With r²SCAN, we obtain for an additional N atom in a-Ta50Si20N30 (single cell, lowest-energy site, Ta neighbors at 1.95, 2.08, 2.16 and 2.17 Å, no ZPE) (remark: not checked against measurements; the glass itself settled at a site, which makes this unsure; a learned potential made the glass) an E_sol (most stable site, per atom, vs. N2 gas) of -1.70 eV. With PBEsol on rescaled r2SCAN geometries, we obtain for an additional C atom in a-TaC (average over simulation cells, zero-point energy not included) (remark: not checked against measurements; the glass itself settled at a site, which makes this unsure; a cell of the glass isn't fully settled; a most stable site has a host atom moved to another place, and a lower one may have been missed; a learned potential made the glass) a lowest-energy-site solution energy per atom vs. diamond of -0.36 eV. Calculations on an additional O atom in a-Ni50Ta50 (one supercell, lowest-energy site, neighbors Ta 2.13, Ta 2.21, Ta 2.22, Ta 2.25, Ta 2.25, Ta 2.27 Å, no zero-point energy) with RPBE on rescaled r2SCAN geometries (remark: not checked against measurements; a learned potential made the glass) yield a solution energy per atom at the most stable site relative to triplet O2 gas of -3.12 eV. With PBEsol on rescaled r2SCAN geometries, we obtain for an extra Ar atom in amorphous WN (mean over cells, without zero-point energy) (remark: not checked against measurements; a most stable site has a host atom moved to another place, and a lower one may have been missed; a learned potential made the glass) a minimum solution energy per Ar atom, referenced to gaseous Ar of 3.53 eV. With RPBE on rescaled r2SCAN geometries, we obtain for an additional S atom in a-Ta36Si14N50 (in one cell, at the most stable site, with nearby atoms Ta 2.42, Ta 2.44, Ta 2.47, Ta 2.51, N 2.72, N 2.75, Si 2.76 Å away, without zero-point energy) (remark: not checked against measurements; a cell of the glass isn't fully settled; a most stable site has a host atom moved to another place, and a lower one may have been missed; a learned potential made the glass) a solution energy per atom at the most stable site relative to triplet S2 gas of -0.84 eV. Calculations on an extra He atom in amorphous Ti35Si22N43 (in one cell, at the most stable site, with nearby atoms N 2.62, N 2.73, Si 2.91, Ti 3.01, Ti 3.07, Ti 3.52, Ti 3.65 Å away, without zero-point energy) with r²SCAN (remark: not checked against measurements; a lowest site has an imaginary mode, so a lower one may exist; a learned potential made the glass) yield a minimum solution energy per He atom, referenced to gaseous He of 0.16 eV. With PBEsol on rescaled r2SCAN geometries, we obtain for an additional B atom in a-Ti35Al15N50 (average over simulation cells, zero-point energy not included) (remark: not checked against measurements; the glass itself settled at a site, which makes this unsure; a most stable site has a host atom moved to another place, and a lower one may have been missed; a site's energy may be too low, if the glass itself settled; a cell of the glass isn't fully settled; a learned potential made the glass) an E_sol per atom at the most stable site, α-rhombohedral B reference of -0.73 eV. With RPBE on rescaled r2SCAN geometries, we obtain for an additional C atom in a-W4N (average over simulation cells, zero-point energy not included) (remark: not checked against measurements; the glass itself settled at a site, which makes this unsure; a cell of the glass isn't fully settled; a most stable site has a host atom moved to another place, and a lower one may have been missed; a learned potential made the glass) a lowest-energy-site solution energy per atom vs. diamond of -0.77 eV. With r²SCAN, we obtain for an extra H atom in amorphous Ru80P20 (mean over cells, without zero-point energy) (remark: this method missed its lab check on diffusion barriers; a learned potential made the glass) an E_sol (most stable site, per atom, vs. H2 gas) of 0.01 eV. With RPBE on rescaled r2SCAN geometries, we obtain for an additional He atom in a-Ti42Si8N50 (average over simulation cells, zero-point energy not included) (remark: not checked against measurements; a cell of the glass isn't fully settled; a most stable site has a host atom moved to another place, and a lower one may have been missed; a learned potential made the glass) a minimum solution energy per He atom, referenced to gaseous He of 0.58 eV. Calculations on an additional He atom in a-WN (in one cell, at the most stable site, with nearby atoms N 2.33, N 2.40, N 2.44, W 2.45, N 2.48, N 2.60, N 2.63, N 2.64, W 2.93, W 2.98, W 3.07, W 3.07, W 3.12 Å away, without zero-point energy) with r²SCAN (remark: not checked against measurements; a learned potential made the glass) yield a minimum solution energy per He atom, referenced to gaseous He of 0.55 eV. With r²SCAN, we obtain for an additional O atom in a-Ni60Nb40 (single cell, most stable site, neighbours Nb 2.07, 2.07, 2.10, 2.27, 2.45 Å, no ZPE) (remark: not checked against measurements; a learned potential made the glass) a solution energy per atom at the most stable site relative to triplet O2 gas of -3.68 eV. With RPBE on rescaled r2SCAN geometries, we obtain for an additional S atom in a-TaN (average over simulation cells, zero-point energy not included) (remark: not checked against measurements; the glass itself settled at a site, which makes this unsure; a most stable site has a host atom moved to another place, and a lower one may have been missed; a cell of the glass isn't fully settled; a learned potential made the glass) a solution energy per atom at the most stable site relative to triplet S2 gas of -1.33 eV. With r²SCAN, we obtain for an additional O atom in a-Ti60Ni40 (one supercell, lowest-energy site, neighbors Ti 2.09, Ti 2.09, Ti 2.12, Ti 2.13, Ti 2.14, Ti 2.17 Å, no zero-point energy) (remark: not checked against measurements; a learned potential made the glass) a solution energy per atom at the most stable site relative to triplet O2 gas of -5.87 eV. With r²SCAN, we obtain for an additional S atom in a-MoN (in one cell, at the most stable site, with nearby atoms Mo 2.39, Mo 2.44, Mo 2.52, Mo 2.54, Mo 2.60, N 2.73, Mo 2.77, Mo 2.90 Å away, without zero-point energy) (remark: not checked against measurements; a most stable site has a host atom moved to another place, and a lower one may have been missed; a learned potential made the glass) a solution energy per atom at the most stable site relative to triplet S2 gas of -0.98 eV. Calculations on an additional O atom in a-Pd80Si20 (in one cell, at the most stable site, with nearby atoms Si 1.65, Pd 2.22, Pd 2.23, Pd 2.33 Å away, without zero-point energy) with r²SCAN (remark: not checked against measurements; a learned potential made the glass) yield a solution energy per atom at the most stable site relative to triplet O2 gas of -0.82 eV. With r²SCAN, we obtain for an additional B atom in a-Ta36Si14N50 (in one cell, at the most stable site, with nearby atoms Si 2.05, Si 2.15, Ta 2.29, Ta 2.44, Ta 2.59, Ta 2.63, Ta 2.69, Ta 2.92 Å away, without zero-point energy) (remark: not checked against measurements; a learned potential made the glass) an E_sol per atom at the most stable site, α-rhombohedral B reference of -0.12 eV. With RPBE on rescaled r2SCAN geometries, we obtain for an additional F atom in a-Ti35Si22N43 (in one cell, at the most stable site, with nearby atoms Si 1.70, Ti 2.28, Ti 2.61, Ti 2.67 Å away, without zero-point energy) (remark: not checked against measurements; a site's energy may be too low, if the glass itself settled; a most stable site has a host atom moved to another place, and a lower one may have been missed; a learned potential made the glass) an E_sol (most stable site, per atom, vs. F2 gas) of -4.18 eV. With r²SCAN, we obtain for an additional C atom in a-Ti42Si8N50 (in one cell, at the most stable site, with nearby atoms Si 1.92, Si 1.96, Ti 2.25, Ti 2.25, Ti 2.32, Ti 2.36 Å away, without zero-point energy) (remark: not checked against measurements; a most stable site has a host atom moved to another place, and a lower one may have been missed; a learned potential made the glass) a lowest-energy-site solution energy per atom vs. diamond of -0.36 eV. Calculations on an additional Br atom in a-WSi2 (in one cell, at the most stable site, with nearby atoms W 2.55, W 2.59, Si 2.86, W 2.96 Å away, without zero-point energy) with r²SCAN (remark: not checked against measurements; a site's energy may be too low, if the glass itself settled; a most stable site has a host atom moved to another place, and a lower one may have been missed; a learned potential made the glass) yield an E_sol (most stable site, per atom, vs. Br2 gas) of 1.50 eV. Calculations on an extra Ar atom in amorphous Ta2N (mean over cells, without zero-point energy) with PBEsol on rescaled r2SCAN geometries (remark: not checked against measurements; the glass itself settled at a site, which makes this unsure; a most stable site has a host atom moved to another place, and a lower one may have been missed; a site's energy may be too low, if the glass itself settled; a learned potential made the glass) yield a minimum solution energy per Ar atom, referenced to gaseous Ar of 3.44 eV. Calculations on an additional O atom in a-Ta4N5 (in one cell, at the most stable site, with nearby atoms Ta 2.13, Ta 2.15, Ta 2.25, Ta 2.33, N 2.44 Å away, without zero-point energy) with r²SCAN (remark: not checked against measurements; a most stable site has a host atom moved to another place, and a lower one may have been missed; a learned potential made the glass) yield a solution energy per atom at the most stable site relative to triplet O2 gas of -4.52 eV. Calculations on an additional He atom in a-TiN (average over simulation cells, zero-point energy not included) with r²SCAN (remark: not checked against measurements; a learned potential made the glass) yield a minimum solution energy per He atom, referenced to gaseous He of 0.89 eV. Calculations on an additional C atom in a-W64B20N16 (average over simulation cells, zero-point energy not included) with r²SCAN (remark: not checked against measurements; a cell of the glass isn't fully settled; a site's energy may be too low, if the glass itself settled; a most stable site has a host atom moved to another place, and a lower one may have been missed; a learned potential made the glass) yield a lowest-energy-site solution energy per atom vs. diamond of -0.36 eV.